DFT results

rhombohedral ZrHfAl$_{4}$C$_{5}$ (No. 160), +1.2% biaxial strain in the (0001) plane / rSCAN / computed E$_{gap}$: 0.0 eV
γ-Nb4N3 (I4/mmm), -1.5% biaxial strain in the (110) plane / PBE / V/N: 12 Å^3/atom